First-principles data

formula; space group; system; functional; result
ordered Cd0.5Zn0.5Te; P3m1; (11-20) slab, 6.7 Å slab; PBE; ionization potential (IP) 5.47 eV
marcasite FeS2; Pnnm; chlorine dopant on a sulfur site, 1/16 substitution; PBEsol; "total spin magnetic moment of the cell 0.950 Bohr magnetons; maximum spin magnetic moment on a single atom 0.189 Bohr magnetons"